amorphous In-Ga-Zn oxide (In:Ga:Zn = 5:1:6), O atom (bonded to 4 Zn at 1.95 to 2.07 Å), defect-free, quenched sample 5 by HSE06 on r2SCAN geometries (remark: such values missed their lab check; a learned potential made the glass) -> quadrupole coupling C_Q of ¹⁷O 2.11 MHz